Crystal & System & Method & Remark & Result \\
\hline
reaction Al(dmap)I* → AlI* + dmap* on Al/Cu-terminated θ-CuAl2(101) & dmap: 1-dimethylamino-2-propoxide & harmonic transition-state theory on rev-vdW-DF2 & this method missed its lab check on barriers & log10 k_f(200 °C) in s⁻¹ -1.4; log10 k_f(300 °C) in s⁻¹ 1.3; log10 k_f(400 °C) in s⁻¹ 3.1; log10 k_b (s⁻¹ per site, unit coverages) at 300 °C 5.6 \\
RuH₂(PF₃)₄* → RuH₂(PF₃)₃* + PF₃* on Al-terminated RuAl(100) with 1.9 CH₃CH(CH₂)CH₃ nm⁻² preadsorbed & cell cross-section 1.61 nm^2 & harmonic transition-state theory on r2SCAN+rVV10//rev-vdW-DF2 & the same calculation in rev-vdW-DF2 missed its lab check on clean surfaces' barriers; an adsorbed state may be short-lived; may be too fast, as any rise to the separated fragments isn't counted; further bonds break past the saddle & log10 k_f(200 °C) in s⁻¹ 5.2; log10 k_f(300 °C) in s⁻¹ 6.6; log10 k_f(400 °C) in s⁻¹ 7.7 \\
reaction ZrCp2Cl2* → ZrCp2Cl* + Cl* on Si-terminated ZrSi2(021) (axes c < a < b) & - & harmonic transition-state theory on r2SCAN+rVV10//rev-vdW-DF2 & the same calculation in rev-vdW-DF2 missed its lab check on barriers; DFT didn't follow the whole path & log10 k_f(200 °C) in s⁻¹ 9.1; log10 k_f(300 °C) in s⁻¹ 9.7; log10 k_f(400 °C) in s⁻¹ 10.2; log10 k_b (s⁻¹ per site, unit coverages) at 300 °C 5.9; log10 of the fraction of gas-phase collisions with the surface that lead to reaction at 300 °C -0.1 \\
dissociation of adsorbed SiCl₃CH₃ into adsorbed CH₃ and SiCl₃ on Si/Ti-terminated C54-TiSi₂(131) (axis setting a < b < c) & - & harmonic transition-state theory on optB88-vdW//rev-vdW-DF2 & the same calculation in rev-vdW-DF2 missed its lab check on barriers; the path may rise further; only an estimate, as no saddle converged; further bonds break past the saddle & log10 k_f(200 °C) in s⁻¹ 4.9; log10 k_f(300 °C) in s⁻¹ 6.0; log10 k_f(400 °C) in s⁻¹ 6.9; log10 k_b (s⁻¹ per site, unit coverages) at 300 °C -1.8; log10 of the fraction of gas-phase collisions with the surface that lead to reaction at 300 °C -1.5 \\
reaction Ir(Me-amd)(CO)2* → Ir(Me-amd)(CO)* + CO* on Ir(111) precovered with 7.4 Si per nm² & 1.61 nm² cell, Me-amd: N,N'-dimethylacetamidinate & harmonic transition-state theory on RPBE//rev-vdW-DF2 & the surface itself rearranges; the barrier may be far too high, as the path may not begin at the reactant's lowest pose; may be too fast, as any rise to the separated fragments isn't counted & log10 k_f(200 °C) in s⁻¹ -3.2; log10 k_f(300 °C) in s⁻¹ -0.3; log10 k_f(400 °C) in s⁻¹ 1.8 \\
H₂O* dissociation to OH* + H* on N(CH₃)₂/Mo(321) with 3.6 N(CH₃)₂ species/nm² & cell cross-section 1.11 nm^2 & harmonic transition-state theory on optB88-vdW//rev-vdW-DF2 & the same calculation in rev-vdW-DF2 missed its lab check on clean surfaces' barriers & log10 k_f(200 °C) in s⁻¹ 11.0; log10 k_f(300 °C) in s⁻¹ 11.3; log10 k_f(400 °C) in s⁻¹ 11.6; log10 k_b (s⁻¹ per site, unit coverages) at 300 °C -4.8 \\
the reaction Hf(CH2)(CH3)* → Hf(CH3)* + CH2* on Hf/N-terminated HfN(100) & - & harmonic transition-state theory on r2SCAN+rVV10//rev-vdW-DF2 & the same calculation in rev-vdW-DF2 missed its lab check on barriers & log10 k_f(200 °C) in s⁻¹ -5.7; log10 k_f(300 °C) in s⁻¹ -2.6; log10 k_f(400 °C) in s⁻¹ -0.4; log10 k_b (s⁻¹ per site, unit coverages) at 300 °C 10.8 \\
the reaction Si3H8* → SiH3SiH2SiH2* + H* on Co/Si-terminated CoSi(100) precovered with 1.9 (Cp) per nm² & 1.56 nm² cell & harmonic transition-state theory on RPBE//rev-vdW-DF2 & an adsorbate has partly split; an adsorbed state may be short-lived; it may split as it lands & log10 k_f(200 °C) in s⁻¹ 11.1; log10 k_f(300 °C) in s⁻¹ 11.6; log10 k_f(400 °C) in s⁻¹ 11.9 \\
reaction cyclo[CH₂CH₂CH₂CHCH]* → cyclo[CH₂CH₂CHCHCH]* + H* on Al-terminated NiAl(100) & - & harmonic transition-state theory on rev-vdW-DF2 & this method missed its lab check on barriers & log10 k_f(200 °C) in s⁻¹ 5.1; log10 k_f(300 °C) in s⁻¹ 6.5; log10 k_f(400 °C) in s⁻¹ 7.5; log10 k_b (s⁻¹ per site, unit coverages) at 300 °C 2.9; log10 of the fraction of gas-phase collisions with the surface that lead to reaction at 300 °C 0.0 \\
reaction Rh(EtCp)(CO)2* + O* → Rh(EtCp)(CO)* + CO2* on Rh(111) precovered with 7.6 O per nm² & cell cross-section 1.57 nm^2 & harmonic transition-state theory on optB88-vdW//rev-vdW-DF2 & the same calculation in rev-vdW-DF2 missed its lab check on clean surfaces' barriers; the layer rearranges into a higher form than its reference, and a lower one may exist; the layer has a lower arrangement that the search missed; the search may have missed a lower arrangement of the layer; may be too fast, as any rise to the separated fragments isn't counted & log10 of the forward reaction rate per site in s⁻¹ at unit coverages and 200 °C 2.7; log10 of the forward reaction rate per site in s⁻¹ at unit coverages and 300 °C 4.4; log10 of the forward reaction rate per site in s⁻¹ at unit coverages and 400 °C 5.6 \\
reaction Al(Me-amd)Cl2* → AlCl2* + Me-amd* on Al/Cu-terminated η2-CuAl(001) (axes b < c < a) & Me-amd: N,N'-dimethylacetamidinate & harmonic transition-state theory on RPBE//rev-vdW-DF2 & - & log10 k_f(200 °C) in s⁻¹ 10.5; log10 k_f(300 °C) in s⁻¹ 10.9; log10 k_f(400 °C) in s⁻¹ 11.3; log10 k_b (s⁻¹ per site, unit coverages) at 300 °C 10.3; log10 of the fraction of gas-phase collisions with the surface that lead to reaction at 300 °C -4.5 \\
reaction Ru(cymene)(chd)* + O* → Ru(cymene)* + cyclo[CH(O)CH2CH2CHCHCH]* on Ru(10-11) & chd: 1,3-cyclohexadiene, cymene: p-cymene & harmonic transition-state theory on r2SCAN+rVV10//rev-vdW-DF2 & the same calculation in rev-vdW-DF2 missed its lab check on barriers; the path may rise further; a much lower path may exist; only an estimate, as no saddle converged & log10 of the forward reaction rate per site in s⁻¹ at unit coverages and 200 °C -8.2; log10 of the forward reaction rate per site in s⁻¹ at unit coverages and 300 °C -4.5; log10 of the forward reaction rate per site in s⁻¹ at unit coverages and 400 °C -1.8; log10 k_b (s⁻¹ per site, unit coverages) at 300 °C -25.0 \\